GGA-PBEsol run on RuAl (space group Pm-3m, no. 221), adsorbed Cl* on the (110) facet, Cl at the terrace centre of unreconstructed vicinal (5 4 -1) (terraces 10.9 Å, step line [1-11]), one Cl every 10.3 Å of step, coordination 2 Ru + 1 Al, all of the terrace (remark: not checked against measurements) finished: energy relative to the most stable terrace site = 0.07 eV
r2SCAN+rVV10 on rescaled PBEsol geometries run on Ir (space group Fm-3m), adsorbed atomic C on the (111) surface, unreconstructed, with the B step (close-packed, with a triangular microfacet), on the vicinal (332) surface with terraces 12.5 Å wide, one C per 8.1 Å of step, with C at the step, bonded to 1 Ir of the step's edge, 1 Ir of the terrace and 2 Ir of the step's foot (remark: not checked against measurements) finished: energy relative to the most stable terrace site = -0.13 eV
GGA-PBEsol run on Rh (space group Fm-3m, no. 225), adsorbed F* on the (111) facet, unreconstructed (332) vicinal face with 12.3 Å terraces, close-packed B ledges (triangular microfacets) decorated with one fluorine atom per 8.0 Å, each attached to 2 Rh of the ledge's top edge (remark: not checked against measurements) finished: energy relative to the most stable terrace site = -0.39 eV